Simulation summary

Compound, System, Functional, Remark, "Mean electron affinity χ of the two faces, referenced to the bulk conduction band minimum [eV]"
unsupported 4-cation-layer Hf0.5Zr0.5O2 (110) slab cleaved from the tetragonal P42/nmc phase, "indexed on a 3.6 × 3.6 × 5.2 Å cell, Hf and Zr in alternate planes, in-plane lattice relaxed, with areas as cut, bare, held to its symmetry", HSE06 on r²SCAN+rVV10 geometries, not checked against measurements; keeps its phase only while its symmetry is held; the k-mesh can miss a band edge, 3.18
"slab model of the antipolar orthorhombic Pbca HfO2 (100) surface (free-standing, 6 cation layers)", "hkl in the 10.0 × 5.2 × 5.0 Å cell setting, 1 NH3/26 Å² adsorbed on each face", HSE06 on r²SCAN+rVV10 geometries, not checked against measurements; sensitive to the arrangement of H; the k-mesh can miss a band edge, 0.46
free-standing (101)-cut membrane of rutile-structured TiO2 (P42/mnm) comprising 6 cationic layers, "2×1 supercell, 2 × (O adsorbed as peroxide) per 50 Å² cell on each surface", one-shot HSE06 on r²SCAN+rVV10 orbitals and geometries, not checked against measurements; one-shot gaps come out too wide in this compound; the k-mesh can miss a band edge, 4.25
M-phase (P21/c) ZrO2 (100) film with 6 layers of metal ions and vacuum on both sides, clean film held at -3% biaxial lattice strain, one-shot HSE06 on r²SCAN+rVV10 orbitals and geometries, not checked against measurements; the k-mesh can miss a band edge, 2.81